Simulation summary

harmonic transition-state theory on optB88-vdW//rev-vdW-DF2 predicts that the elementary step CH2CC* → CH2* + C2* on Ti5Si3(0001) with mixed Si/Ti termination (remark: the same calculation in rev-vdW-DF2 missed its lab check on barriers; the program warned about an electronic state) has a log10 of the forward rate constant in s⁻¹ (200 °C) of 2.6, a log10 of the forward rate constant in s⁻¹ (300 °C) of 4.4 and a log10 of the forward rate constant in s⁻¹ (400 °C) of 5.7.